Calculated properties

The band of the symmetric Ti-O stretch of O bonded to three Ti (the lower in wavenumber of 2 such; 7 modes per cell) on TiN(111):O (full layer at next-N sites) with H on 1 in 3 O (cell covering 0.9 square nanometres) was studied in r²SCAN+rVV10 (remark: such values missed their lab check in r2SCAN+rVV10; an idealized termination), where its min. harmonic freq. in the band equals 519 cm⁻¹ and its ω_harm (highest mode of the band) equals 559 cm⁻¹.
Within BEEF-vdW on rescaled rev-vdW-DF2 geometries, outward migration of H at the Si-terminated (011) surface of MnP-type RhSi (b < a < c setting, least strongly bound atom of a 10.1 nm⁻² H adlayer (8/cell), the rest staying adsorbed, lowest-energy site 2.15–4.3 Å deep → lowest-energy site ≤ 2.15 Å deep) (remark: not checked against measurements) is found to have an overall energy barrier without zero-point correction of 0.31 eV.
CCHCHCHCO* dissociation into CHCHCHC* and CO* on Pt(111) was studied in harmonic transition-state theory on rev-vdW-DF2 (remark: this method missed its lab check on barriers), where its 200 °C forward rate constant, log10(k/s⁻¹) equals 8.4, its 300 °C forward rate constant, log10(k/s⁻¹) equals 9.4, its 400 °C forward rate constant, log10(k/s⁻¹) equals 10.1 and its log10(k_rev/s⁻¹) at 300 °C, per site at unit coverages equals 4.0.
Within optB88-vdW on rev-vdW-DF2 geometries, an ordered monolayer of the phosphonic acid C6H7O3P (R-PO(OH)2 → RPO3H* + ½ H2, R = phenyl) on unmodified nickel (111) (coverage 4.81 molecules nm⁻², 2 per surface cell) (remark: not checked against measurements; noisy by about 0.05 eV) is found to have a work function of the bare surface of 5.39 eV.
Within HSE06 on r²SCAN geometries, a Zn atom (neighbours O at 1.92, 2.01 and 2.02 Å; H at 1.74 Å; nearest metal Zn at 2.60 Å; 1.74 Å from the defect) at an O vacancy holding one H (charge -1; as H on metal; the missing O was bonded to 1 Ga and 3 Zn; nearest metals Zn at 1.3 Å, Ga at 1.7 Å, Zn at 2.0 Å, Zn at 2.1 Å and Zn at 3.2 Å) in amorphous ternary oxide containing gallium and zinc in a mole ratio of 1 to 2 (remark: such values missed their lab check; a learned potential made the glass; it may ionize in a larger cell; metals trap two of the electrons, and in HSE06 such forms are almost never as stable as charge +1) is found to have a ⁶⁷Zn quadrupole coupling constant (C_Q) of -18.3 MHz and a ηQ of 0.85.
Within PBEsol, Ni at the coincidence boundary between Cu (111) and 3C-SiC (-1-1-1) terminated by C (Γ = 1/0.72 atoms/nm², 13:9 interface supercell, twisted by 13.9°, SiC lattice strained -1.4% and -1.4%) (remark: not checked against measurements; an idealized interface, with no sites tried inside the SiC) is found to have a minimum segregation energy over all sites, relative to a substitutional site in bulk Cu (negative if bound) of -0.03 eV.
Within DD-RSH-CAM, Mo at the Ga position in ordered Ga0.875Al0.125As (F-43m) (ordered alloy, Wyckoff position 4a, coordinated by 4 As at an average distance of 2.46 Å) is found to have a nearest-neighbour Mo–As distance, charge state +1 of 2.45 Å, a displacement of Mo from the lattice site in charge state +1 of 0.07 Å, a nearest-neighbour Mo–As distance, charge state 0 of 2.48 Å, a displacement of Mo from the lattice site in charge state 0 of 0.07 Å, a nearest-neighbour Mo–As distance, charge state -1 of 2.42 Å and a displacement of Mo from the lattice site in charge state -1 of 0.02 Å.
Zn on Al's site next to a vacancy of N in wurtzite AlN (P63mc) (charge -1, spin 1/2, about Cs symmetry, nucleus: Al with 3 N at 1.88 to 1.91 Å, with the most spin) was studied in DD-PBE0 on HSE06 geometries (remark: the sign means little, as η is near 1), where its ²⁷Al nuclear quadrupole coupling constant (NQCC) equals 5.59 MHz.
the N adatom on the Si-terminated TaSi2(10-12) surface (5 N adatoms per cell (4.9 nm⁻²), the most weakly bound one in its preferred site while the rest remain adsorbed) was studied in rev-vdW-DF2, where its N vibrational frequency (lowest of three modes, frozen lattice) equals 394 cm⁻¹, its N vibrational frequency (second highest of three modes, frozen lattice) equals 447 cm⁻¹ and its highest of the three N normal-mode frequencies in a rigid host equals 659 cm⁻¹.
Within r²SCAN on HSE06 geometries, the vacancy-Ge pair (v_La–Ge_La) in A-type lanthana (q = -1, S = 1/2, approximately C1 symmetry) (remark: this charge is never the stable one) is found to have a total spin population on the Ge atoms of 0.00 electrons, a total spin population on the La atoms of -0.01 electrons and a total spin population on the O atoms of 1.01 electrons.
A C atom (bonded to N and 3 C; one of 2 alike) of intact adsorbed W(NtBu)2(NMe2)2 on Ru(0001) (clean surface) (at a coverage of 0.63/nm²) was studied in PBEsol ΔSCF on r²SCAN+rVV10 geometries (remark: its lab check passed, but had no case like this; partly dissociated, with a bond stretched by over 18%; at best metastable, as a reacted form is lower), where its C 1s BE (vs. EF, one-point calibration to experiment) equals 285.75 eV.
anion-doped polar o-ZrO2 with 3.12% of the anion sites occupied by C and 3.12% of the O sites vacant as charge compensation (at zero stress, Zr32C2O60 supercell without domain walls, tensor axes: 1 long axis, 3 along P (P = 0 in fluorite)) was studied in r²SCAN+rVV10 (remark: not checked against measurements), where its stiffness coefficient C44 equals 72 GPa, its stiffness coefficient C55 equals 74 GPa and its stiffness coefficient C66 equals 102 GPa.
Within r²SCAN+rVV10, the reaction Ba(CH3)* + F* + Al(CH3)3(g) → Ba(CH3)2* + AlF(CH3)2(g) at a top Ba atom (originally bonded to 7 F) on BaF2(111) surface (simulation cell with a 1.48 nm² cross-section parallel to the surface) (remark: not checked against measurements) is found to have a ligand-uptake reaction energy of 1.02 eV.
the aqueous conversion of [Cu(C8H4O4)(H2O)5] (octahedral, doublet, ligand bound by 1 carboxyl O) to [Cu(C8H4O4)(H2O)2] (square planar, doublet, ligand bound by 2 carboxyl O) (balanced by liquid water; ligand, in any protonation state: phthalate) was studied in PBE0-D3(BJ)/SMD//B3LYP-D4 with no outer waters (remark: not checked against measurements), where its standard Gibbs energy change (ΔG°, 25 °C) equals -9.6 kJ mol⁻¹.
the reactant complex of the gas-phase addition W((CH3)3CN)2(N(CH3)2)2 + CH3OH → W((CH3)3CNH)((CH3)3CN)(N(CH3)2)2(CH3O) (multiplicity = 1) was studied in ωB97M-V//ωB97X-D3(BJ) (remark: not checked against measurements), where its enthalpy minus the summed enthalpies of the isolated reactants, all at 298 K equals -27.7 kJ mol⁻¹.
an O vacancy with added N near the interface of amorphous La2O3 on amorphous HfO2 (0.5 Å into the amorphous HfO2 from interface 1) was studied in HSE06 (remark: one site in one model; this method missed its lab check), where its isotropic HFCC (14N) of the atom with the largest spin population, charge state 0 equals 20.2 MHz.
An Al atom (in AlCl2; bonded to 2 Cl, and to 2 O of the surface) of reacted AlCl3 (split into AlCl2 (on Ga and O) and Cl (on Ga)) on bare β-Ga2O3 (010) surface (at a coverage of 0.73/nm²) was studied in r²SCAN ΔSCF on r²SCAN+rVV10 geometries (remark: its lab check passed, but had no case like this; the surface is metastable, as it has a lower form; its calibration, in a metal, may not carry over; other products may be lower), where its Al 2p3/2 core-level binding energy (CLBE, from the surface's pre-adsorption vacuum level, aligned to one measured peak) equals 80.84 eV.
Within rev-vdW-DF2, the band of the wag of CH2 bonded to C and Si (one mode per cell) at the reacting site after the step O-H* + O-Si(nPr)Cl2* → (O)2Si(nPr)Cl* + HCl (earlier: Si(nPr)Cl3 binds at O-H and loses Cl as HCl) on amorphous SiO2 with 4.1 OH/nm² (cell covering 1.5 square nanometres) (remark: not checked against measurements; one small patch, and a learned potential made the glass; the product may have lower forms) is found to have an IR intensity per cell with the field normal to the surface of 5.9 km/mol.
Within r2SCAN, an O atom (bonded to 2 Ga and 1 Zn; 3.01 Å from the defect) at an O vacancy holding one H (charge +1; as H on metal; the missing O was bonded to 1 In and 2 Zn; nearest metals Zn at 1.9 Å, Zn at 1.9 Å, In at 2.8 Å, Ga at 3.2 Å and Ga at 3.4 Å) in amorphous In-Ga-Zn oxide (In:Ga:Zn = 1:1:2) (remark: such values missed their lab check; a learned potential made the glass) is found to have a C_Q (e²qQ/h) of ¹⁷O of 5.45 MHz and a ηQ of 0.06.
polar Pca2₁ HfO2 with cation-site fractions of 3.12% Mg and 6.25% Nb (no applied stress, Hf29Nb2MgO64 quasirandom supercell (one configuration), homogeneous reversal via polar-spacer layer interchange) was studied in PBEsol (remark: the same calculation in r2SCAN+rVV10 missed its lab check; another path to the same state is lower; real films switch at far lower fields), where its intrinsic coercive field from max. dE/dP along the path, forward switching equals 14.4 MV/cm and its backward intrinsic coercive field (maximum-slope estimate from the switching path) equals 14.4 MV/cm.
gaseous Fe(C4H6)(CO) (name: (butadiene)(carbonyl)iron) was studied in G0W0@ωB97X-D3(BJ)//ωB97X-D3(BJ) (remark: not checked against measurements; spin-contaminated), where its IE of occupied level 1, numbered from the top with degenerate levels merged equals 7.1 eV, its IE of occupied level 2, numbered from the top with degenerate levels merged equals 7.2 eV, its IE of occupied level 3, numbered from the top with degenerate levels merged equals 7.5 eV, its IE of occupied level 4, numbered from the top with degenerate levels merged equals 7.7 eV, its IE of occupied level 5, numbered from the top with degenerate levels merged equals 8.6 eV and its IE of occupied level 6, numbered from the top with degenerate levels merged equals 8.9 eV.
Bi on Si's site next to a vacancy of Si in diamond cubic Si (Fd-3m) (charge +1, spin 1, about Cs symmetry, nucleus: Si with 4 Si at 2.35 to 2.36 Å, 3.82 Å from the atom with the most spin, mean of 4 alike) was studied in HSE06 (remark: the ground state is unsure; the isotropic part lacks core polarization), where its isotropic hyperfine interaction with the ²⁹Si nucleus equals -10.7 MHz and its ²⁹Si anisotropic hyperfine parameter b (with A∥ = a + 2b) equals -2.04 MHz.
polar orthorhombic (Pca21) Hf0.5Zr0.5O2 with K on 6.25% of the cation sites and compensating vacancies on 4.69% of the O sites (stress-free, one quasi-random Hf15Zr15K2O61 cell, uniform polarization reversal through the tetragonal structure) was studied in HSE06 on r²SCAN+rVV10 geometries (remark: not checked against measurements; a more distorted form of the stress-free polar phase is lower; the tetragonal structure is distorted; the reversed state isn't stable), where its activation energy to reach the tetragonal phase equals 23.6 meV per formula unit.
One Cl atom captured by the Ta monovacancy in tantalum hemicarbide (P-3m1) (Cl adjacent to 3 Ta and 3 C) was studied in r2SCAN, where its q_Bader(Cl) equals -0.82 e and its volume of the Cl atom's Bader basin equals 16.9 Å3.
interstitial oxygen near the interface between amorphous SiO2 and the underlying amorphous InGaZnO4 (1.2 Å into the amorphous InGaZnO4 from interface 1, bonded to 1 In + 1 O at charge +2, bonded to 2 Ga + 1 In at charge -2) was studied in HISS (remark: one site in one model; the defect moves or rebonds away from this site; the same calculation in HSE06 missed its lab check), where its (+1/0) charge transition level above the VBM of amorphous InGaZnO4 equals 1.58 eV.
V_O near the a-Al2O3/β-Ga2O3(-201) interface (depth in a-Al2O3 = 5.0 Å, relative to interface 1) was studied in r2SCAN (remark: one site in one model; one charge is only metastable; a lower structure may be missing; the same calculation in HSE06 missed its lab check), where its defect transition energy (+2/+1) measured upward from the top of the β-Ga2O3 valence band equals 4.10 eV and its defect transition energy (+2/0) measured upward from the top of the β-Ga2O3 valence band equals 3.70 eV.
Within HSE06 on r²SCAN geometries, an Ag atom inserted into amorphous Al2O3 (Fermi level at the middle of the band gap) (remark: not checked against measurements; a learned potential made the glass) is found to have a q of the most stable charge state of 1 e.
C_O + H near the interface of amorphous Al2O3 on amorphous InGaZn4O7 (depth in a-InGaZn4O7 = 6.6 Å, relative to interface 1) was studied in HSE06 (remark: one site in one model), where its total spin magnetisation in charge state +4 equals 1 μ_B and its peak single-atom spin from Hirshfeld population analysis, on In, in the +4 charge state equals 0.31 μ_B.
Within RPBE on rescaled r²SCAN geometries, one O atom captured by the C monovacancy in vanadium aluminum carbide (P63/mmc) (O coordinated by 6 V) (remark: not checked against measurements) is found to have an Eb of interstitial O to the vacancy (no ZPE, Eb > 0 for attraction) of 1.15 eV and a vacancy trap binding energy for the oxygen interstitial (attraction positive, r2SCAN ZPVE included) of 1.15 eV.
Within CCSD(T)//ωB97X-D3(BJ), the gas-phase dissociative ionization e⁻ + Te(tBu)Cl → Te(tBu) + Cl⁺ + 2 e⁻ (remark: not checked against measurements) is found to have an Eth (thermochemical, 0 K) of 15.60 eV.
Within r²SCAN+rVV10, the etch step H(g) → H (on the site's neighbour Si), with the surface's Ge-Si parted (the first reaction of H• near the Ge-Si back bond of (*Si)2(*SiCl)GeCl) on Si0.5Ge0.5(100)-(2×1), with one Cl on each dimer atom (near the site: one Si that starts bonded to Si at 2.34, Ge at 2.39, Ge at 2.40 and Ge at 2.40 Å, 1.22 nm² cell) (remark: one random arrangement of the alloy) is found to have a d(Si–H) of the new bond in the product of 1.51 Å.
Cd-doped InAlP2 (P-4m2, 3.12% of Al sites substituted, 3.4×10²⁰ cm⁻³) (ordered alloy, periodically repeated neutral dopants, lattice constants fixed at the undoped r2SCAN values, no SOC) was studied in TASK on r²SCAN geometries (remark: not checked against measurements), where its doping-induced shift of the lowest sublevel of the split valence band edge equals -0.345 eV, its SW of the lowest VBM sublevel equals 9 %, its energy of the second-lowest VBM-derived level in the doped crystal relative to the undoped VBM equals 0.065 eV and its VBM spectral weight (second split component from the bottom) equals 89 %.